| formula | symmetry | system | theory | remark | result |
|---|---|---|---|---|---|
| ordered BeZn0.5Cd0.5O2 | Pm | -0.5% uniaxial strain parallel to [100] | DFT-PBEsol | doubtful | hole mass (harmonic mean over directions) 0.959 m_e |
| rorisite (CaFCl) | - | - | DFT (r2SCAN) | - | hole mass (harmonic mean over directions) 7.045 m_e |
| Tl2Y2S3O | Pm | - | MS2 | - | hole mass (harmonic mean over directions) 0.449 m_e |
| ordered Mg0.5Zn0.5SiO3 | Cm | +2% uniaxial strain parallel to [010] | DFT-PBEsol | doubtful | hole mass (harmonic mean over directions) 2.323 m_e |
| ordered Mg1.5Zn0.5SnO4 | R-3m | - | DFT-PBEsol | doubtful | hole mass (harmonic mean over directions) 1.868 m_e |
| gamma-HMnO2 | P21/c | at 8 GPa | DFT-PBEsol | doubtful: the gap is so narrow that the bands may be inverted | hole mass (harmonic mean over directions) 1.101 m_e |
| ordered AlAs0.5Sb0.5 | P-4m2 | under uniaxial strain of -3% in the [100] direction, other dimensions fixed | DFT-PBEsol | - | hole mass (harmonic mean over directions) 0.194 m_e; energy relative to the unstrained cell 8.891 meV/atom; uniaxial stress, positive in tension -3.634 GPa |
| HfSnS2Se2 | P3m1 | -1.5% biaxial strain in the (0001) plane | PBE+D3(BJ) | - | hole mass (harmonic mean over directions) 0.340 m_e; energy relative to the unstrained cell 5.073 meV/atom; mean in-plane stress, positive in tension -2.305 GPa |
| Y3In2Al2GaN8 | Cm | +1.2% uniaxial strain along [100] | DFT (LDA) | - | hole mass (harmonic mean over directions) 1.095 m_e |
| ordered Ge2PBr0.5Cl0.5 | - | 2D sheet, uniaxial ΔL/L0 = +6% along the in-plane direction orthogonal to a shortest lattice vector | DFT-PBEsol | doubtful | hole mass (harmonic mean over directions) 0.483 m_e |
| LuInGa2O6 | R3 | -0.8% biaxial strain in the (0001) plane | PBEsol+D3 | doubtful | hole mass (harmonic mean over directions) 2.362 m_e |
| marcasite-type RuAs2 | Pnnm | +1% biaxial strain in the (001) plane | DFT-PBE | doubtful | hole mass (harmonic mean over directions) 0.295 m_e |
| Tl2Te5 | I4/m | - | DFT-PBE | - | hole mass (harmonic mean over directions) 0.264 m_e |
| Li2Si2O5 (LS2) | Ccc2 | - | WC | doubtful | hole mass (harmonic mean over directions) 3.654 m_e |
| pyrochlore lead pyrotantalate | Fd-3m | - | DFT-PBE | doubtful | hole mass (harmonic mean over directions) 2.153 m_e |
| Mo2S3Se | P3m1 | -1% uniaxial strain along [0001] | vdW-DF-cx | - | hole mass (harmonic mean over directions) 0.777 m_e; energy relative to the unstrained cell 0.334 meV/atom; uniaxial stress, positive in tension -0.628 GPa |